| crystal | space group | system | method | remark | density of states within about 0.4 eV of the Fermi energy [states/eV per atom] |
|---|---|---|---|---|---|
| TaMo₃S₈ | No. 25 | bromine substituting for sulfur (site 1 of 4), substitution level 1/16 | rev-vdW-DF2 | doubtful | 0.140 |